DFT results

With WC, we obtain for the (11-20) surface of K6AsBi in P-6m2 (11.9 Å film) an ionization potential (IP) of 1.75 eV.

With HSEsol, we obtain for the (100) face of ordered In$_{0.8}$Ga$_{0.2}$N in Imm2 (thickness t = 3.4 Å) an ionization potential (IP) of 5.92 eV.